Simulation summary

* cubic SnNF in F-43m: PBEsol volumetric mass density 7.053 g/cc, cell parameter a 5.228 Å, ⟨d⟩ from the Sn site to its 8 NNs 2.264 Å
* low quartz (SiO2), -0.5% biaxial strain in the (0001) plane: PBE+D4 (remark: doubtful: the differences between the cells may be largely numerical noise or rounding) directionally averaged hole effective mass (harmonic mean) 3.284 m0